First-principles data

r²SCAN+rVV10 gives a Cl atom (bonded to Ta) of intact adsorbed TaCl5 on bare Mo(110) (coverage 0.89 per nm²) (remark: at best metastable, as a reacted form is lower) a r(Cl-Ta) of 2.39 angstrom and a height z (z = 0 at the top heavy atom of the adsorbate-free surface) of 4.7 angstrom. r²SCAN+rVV10 predicts that a Cl atom (bonded to Ta; accepting an H bond from O; one of 4 alike) of intact adsorbed TaCl5 on amorphous Al2O3 bearing 7.2 OH groups per square nanometer (coverage 0.90 × 10¹⁴ cm⁻²) (remark: one small patch, and a learned potential made the glass; the surface is metastable, as it has a lower form; a bond of the surface opens) has a r(Cl-Ta) of 2.49 angstrom, a r(H···A) as hydrogen-bond acceptor from O–H of 1.96 angstrom and a height z (z = 0 at the top heavy atom of the adsorbate-free surface) of 0.3 angstrom.